According to PBE+D3(BJ), VW2NbS8 (space group Pmm2) (+0.8% biaxial strain in the (010) plane) has a density of states within about 0.4 eV of the Fermi level of 0.302 states/eV per atom, a spin polarisation near the Fermi level of -16.35 %, a largest spin moment on one atom of 0.737 μB, an energy relative to the unstrained cell of 1.799 meV/atom and a mean in-plane stress, positive in tension of 2.069 GPa.

According to LAK, La₄Rh₃ (space group #220) ((110)-plane biaxial strain: +1.5%) has a density of states within about 0.4 eV of the Fermi level of 0.545 states/eV per atom.

According to r2SCAN meta-GGA, Nb₂ZrN₃ (space group #10) has a density of states within about 0.4 eV of the Fermi level of 0.411 states/eV per atom.

At the DFT (PBEsol) level, GeGa₄Te₇ (space group #164) shows a density of states within about 0.4 eV of the Fermi level of 0.449 states/eV per atom.

According to PBE+D3(BJ), Ga₂AlB₃Sb₆ (space group #156) has a density of states within about 0.4 eV of the Fermi level of 0.403 states/eV per atom.

According to DFT (PBE), Ta2Nb5VN8 (space group P3m1) (at 3 GPa) has a density of states within about 0.4 eV of the Fermi level of 0.401 states/eV per atom.

At the DFT (PBEsol) level, Fe₃CoPt₈ (space group #10) (remark: not the ground state) shows a density of states within about 0.4 eV of the Fermi level of 0.937 states/eV per atom, a spin polarisation near the Fermi level of -31.60 % and a largest spin moment on one atom of 3.133 μB.

At the r2SCAN meta-GGA level, Zr₈CN₇ (space group #12) shows a density of states within about 0.4 eV of the Fermi level of 0.301 states/eV per atom.

According to RPBE, LaIr₃GeSi (space group #191) has a density of states within about 0.4 eV of the Fermi level of 0.286 states/eV per atom.

At the optB88-vdW level, germanium carbide (space group #6) (uniaxially strained by +2% along [100], zero transverse strain) shows a density of states within about 0.4 eV of the Fermi level of 0.227 states/eV per atom.

According to r2SCAN meta-GGA, ferrous sulfate (space group #63) (using the FeSeO₄ cell parameters) (remark: doubtful) has a density of states within about 0.4 eV of the Fermi level of 0.157 states/eV per atom and a spin polarisation near the Fermi level of 50.80 %.

According to r2SCAN meta-GGA, bismuth-IV has a density of states within about 0.4 eV of the Fermi level of 0.538 states/eV per atom.

At the DFT-LDA level, orthorhombic dimolybdenum carbide (7.5 GPa) shows a density of states within about 0.4 eV of the Fermi level of 0.538 states/eV per atom.

At the DFT (PBEsol) level, Ti₃V₂Si₃ (space group #193) ((101̄0)-plane biaxial strain: -3%, cell clamped out of plane) shows a density of states within about 0.4 eV of the Fermi level of 0.628 states/eV per atom, an energy relative to the unstrained cell of 34.35 meV/atom and a mean in-plane stress, positive in tension of -14.01 GPa.

According to DFT (PBEsol), Sn₂SiGe₃ (space group #8) (under uniaxial strain of +0.5% in the [010] direction) has a density of states within about 0.4 eV of the Fermi level of 0.123 states/eV per atom, an energy relative to the unstrained cell of 0.146 meV/atom and a uniaxial stress, positive in tension of 0.463 GPa.

According to DFT-LDA, NbMo₂ReS₈ (space group #156) has a density of states within about 0.4 eV of the Fermi level of 0.377 states/eV per atom.